DFT results

compound	space group	measured	functional	remark	result
thortveitite-type In2Ge2O7	C2/m	-	DFT (r2SCAN)	-	ΔE_f -1.84 eV atom⁻¹
Na2MgZnSTe2	Cm	-	DFT-LDA	doubtful: it includes the strain energy of another functional's geometry	ΔE_f -0.86 eV atom⁻¹
germanium phosphide (GeP)	P-3m1	GeP (tetragonal high-pressure phase (distorted NaCl), quenched, I4mm): density = 4.9 g/cm³ (X-ray density)	rev-vdW-DF2	-	unit-cell edge length a 3.708 angstrom; cell parameter along the c axis 6.818 angstrom; ρ_calc 4.237 g/cm³; mean distance to the closest neighbouring atom 2.382 angstrom; minimum Ge–neighbor distance d_min 2.382 angstrom
AsSCl	P3m1	-	RPA@r2SCAN	doubtful: it includes the strain energy of another functional's geometry	ΔE_f -0.37 eV atom⁻¹
YScO4	Cm	-	DFT (r2SCAN)	without LO-TO splitting	maximum zone-center phonon frequency (no LO-TO splitting) 921 cm^-1
Mg3HfZr2N6	C2/m	-	DFT (r2SCAN)	-	ρ_calc 6.297 g/cm³; mean distance to the closest neighbouring atom 2.226 angstrom; unit-cell edge length a 5.547 angstrom; lattice parameter b 9.608 angstrom; cell parameter along the c axis 5.448 angstrom; conventional unit cell angle β 109.8 deg
YPt2Pd	P4/mmm	-	MS2	-	volume 16.8 Å3/atom
InZrAg	P63/mmc	-	TM	-	volume 20.0 Å3/atom